Within DFT (PBE), BiNaS$_2$(010) (Fdd2) (8.7 Å thick layer) is found to have a surface energy of 0.32 J/m². Within DFT (PBE), AlGaO$_3$(11$\bar{2}$0) (R3c) (9.8 Å thick layer) (remark: doubtful: it includes the strain energy of another functional's geometry) is found to have a surface energy of 1.57 J/m². Within MACE-MPA-0 (machine-learned potential), VWO$_4$(100) (Cmmm) (13.3 Å thick layer) is found to have a surface energy of 1.23 J/m². Within PBE+D3, wurtzite CdO(11$\bar{2}$0) (P6$_3$mc) (5.5 Å thick layer) (remark: doubtful: it includes the strain energy of another functional's geometry) is found to have a surface energy of 1.03 J/m². Measurements on CdO (Fm-3m) find a mean surface energy of 0.5 J/m² (rough surface enthalpy from heat of dissolution of powder, heat of solution calorimetry).